Computed values

Within PBE, cubic PtS2 in Fd-3m, No. 227 (lattice parameters set to SnS2 values) is found to have a lowest optical-branch frequency at the BZ center (negative for an imaginary mode) of 92.93 cm^-1.
Within PBEsol, t-HfO2 (uniaxial [100] strain of -1.6%) is found to have a lowest optical-branch frequency at the BZ center (negative for an imaginary mode) of 12.23 cm^-1, an orientationally averaged electronic relative permittivity εr,∞ of 5.178 and an isotropically averaged refractive index n(λ → ∞) of 2.276. As measured, unstrained HfO2 (phase not stated) has an electronic permittivity of 4 (from refractive index squared) and a refractive index of 1.95 (infrared).